Computed values

r2SCAN gives rhombohedral Al6 Ga12 Pd1 [#148] a volume of 18.2 Å³ per atom. r2SCAN+rVV10 predicts that monoclinic Br4 K2 Na1 Tl1 [#10] has a volume of 33.2 Å³ per atom. r2SCAN predicts that cubic Ge1 In1 Na1 [#216] has a volume of 24.0 Å³ per atom. r2SCAN gives orthorhombic In2 Sc2 Zn1 [#38] a volume of 20.8 Å³ per atom. r2SCAN gives Li2PaRuO6 [R-3] a volume of 11.4 Å³ per atom. r2SCAN+rVV10 predicts that monoclinic Br3 Cl1 Th1 [#12] has a volume of 31.7 Å³ per atom. r2SCAN gives Cs3Pa2O5F2 [I4/mmm] a volume of 20.1 Å³ per atom. r2SCAN predicts that tetragonal B1 S2 Sc4 Se1 [#119] has a volume of 17.9 Å³ per atom. r2SCAN+rVV10 gives monoclinic Cs2 I4 Pb1 [#12] a volume of 46.9 Å³ per atom. r2SCAN predicts that orthorhombic Au1 Sc1 Se3 Sr1 [#62] has a volume of 24.1 Å³ per atom. r2SCAN predicts that rhombohedral Am6 O12 Te1 [#148] has a volume of 14.9 Å³ per atom. r2SCAN predicts that orthorhombic Gd3 O6 Sc1 [#36] has a volume of 14.1 Å³ per atom. r2SCAN gives tetragonal As3 La2 Ni4 Pd1 [#115] a volume of 17.0 Å³ per atom. r2SCAN predicts that orthorhombic Co1 Ni2 W1 [#63] has a volume of 11.6 Å³ per atom. r2SCAN gives orthorhombic Pt3 Sb1 [#65] a volume of 17.0 Å³ per atom. r2SCAN+rVV10 gives trigonal Bi2 Cl6 Cs3 I3 [#164] a volume of 39.8 Å³ per atom.